First-principles data

| compound | symmetry | functional | remark | net magnetization [μB/atom] | lab value |
|---|---|---|---|---|---|
| Ga$_{2}$OF$_{4}$ | P$\bar{1}$ | r2SCAN+rVV10 | - | 0.00 | - |
| GeP2 | P-3m1 | optB86b-vdW | - | 0.00 | - |
| cadmium nickel oxide (Cd$_{2}$Ni$_{3}$O$_{8}$) | C2/m | r2SCAN+rVV10 | - | 0.00 | - |
| ZrTiN2 | P63/mmc | HSE06 | - | 0.00 | - |
| PoS$_{2}$ | R$\bar{3}$m | r2SCAN+D4 | - | 0.00 | - |
| SrLaC4 | I41/amd | revTPSS | - | 0.00 | - |
| L12 Ni$_{3}$Mn | - | r2SCAN | - | 1.39 | saturation moment per atom = 1.1 μB (Cu3Au type, 0 K, ordered) |
| thallium lutetium gold bromide (TlLuAu$_{2}$Br$_{6}$) | P1 | HSEsol | - | 0.00 | - |
| TiAl7 | P4/nmm | r2SCAN | - | 0.00 | - |
| Ga$_{5}$Lu$_{3}$O$_{12}$ garnet | - | r2SCAN+rVV10 | - | 0.00 | - |
| γ-TaON | - | r2SCAN | - | 0.00 | - |
| neodymium titanium tantalum oxide (NdTiTaO$_{6}$) | P312 | r2SCANh | 4f moments left out | 0.00 | - |
| tetragonal LaC2 | I4/mmm | r2SCAN | - | 0.00 | - |
| chromium titanium vanadium oxide (Cr$_{2}$TiV$_{2}$O$_{10}$) | P4$_{2}$nm | r2SCAN+U | - | 0.00 | - |
| titanium vanadium aluminum nitride (TiVAlN) | P6$_{3}$mc | r2SCAN | - | 0.00 | - |
| baddeleyite-type TiO$_{2}$ | - | r2SCAN+rVV10 | - | 0.00 | - |
| mercury selenide (HgSe$_{7}$) | P3$_{1}$21 | r2SCAN+rVV10 | - | 0.00 | - |
| Ge$_{2}$AsTe$_{2}$ | R3m | rev-vdW-DF2 | - | 0.00 | - |
| manganese ruthenium aluminum boride (Mn$_{5}$RuAl$_{3}$B$_{6}$) | Amm2 | r2SCAN | - | 0.00 | - |
| Ba4Pb3Ti4Nb4O24 | P-3m1 | r2SCAN | the magnetic order is undecided | 0.00 | - |
| intermetallic Sc$_{2}$Tc$_{3}$Ni | R$\bar{3}$m | r2SCAN | - | 0.00 | - |
| Li$_{8}$N$_{6}$O$_{20}$ | C2/c | r2SCAN+rVV10 | - | 0.00 | - |
| KNiO2 | C2/m | r2SCAN+U | the magnetic order is undecided | 0.25 | - |
| ZrHfON$_{2}$ | Ibca | r2SCAN | - | 0.00 | - |